1. Li2HgPbO4 (I-42m): HSE06 enthalpy of formation -1.12 eV per atom
2. Ga2AlB2Sb5 (R3m, no. 160): r2SCAN lowest Γ-point phonon frequency excluding acoustic modes (imaginary reported as negative) 37.83 cm-1
3. W3Te (Pm-3n, no. 223): LDA Poisson's ratio (Hill) 0.364, longitudinal acoustic velocity (polycrystalline average) 4.575 km s⁻¹, transverse elastic wave velocity in the polycrystal 2.113 km s⁻¹, elastic Debye temperature θ_D 279.2 K
4. NbVN2 (Imm2), -1.2% uniaxial strain along [001]: PBEsol DOS near E_F (about ±0.2 eV) 0.148 states/eV per atom, directionally averaged resistivity–mean free path product 49.31 10⁻¹⁶ Ω m², strain energy E_s 2.256 meV/atom, uniaxial tensile stress (negative in compression) -6.264 GPa, ⟨v_F⟩ 2.892 10⁵ m/s
5. In4Al2AsP5 (P3m1, no. 156): PBEsol V/N 24.1 Å³/atom
6. TaVNi6 (Cmmm, no. 65): r2SCAN (remark: without LO-TO splitting) ω_max(Γ) 284 cm-1
7. Be3Cu5S6Se2 (P3m1, no. 156): MACE-MPA-0 (machine-learned potential) (remark: without LO-TO splitting) ω_max(Γ) 539 cm-1
8. MgPt2Zn (P4/mmm, no. 123): r2SCAN c-axis resistivity scaling figure of merit (ρ_0λ) 9.801 10⁻¹⁶ Ω m²
9. Cs2RbAgF4 (Immm, no. 71): PET-MAD-S 1.6 (machine-learned potential) highest Γ-point phonon frequency of the simulation cell 300.4 cm-1
10. SnSi6C2Ge5 (R3m, no. 160): N12 enthalpy of formation 0.30 eV per atom
11. Ga3Sb2As (P-1): PET-OMAD-S (machine-learned potential) highest Γ-point phonon frequency of the simulation cell 244.5 cm-1, alloy formation enthalpy from the R-3m parent compounds GaSb and GaAs 5.600 meV/atom
12. PbMgC2O6 (R-3, no. 148): r2SCAN (remark: without LO-TO splitting) ω_max(Γ) 1441 cm-1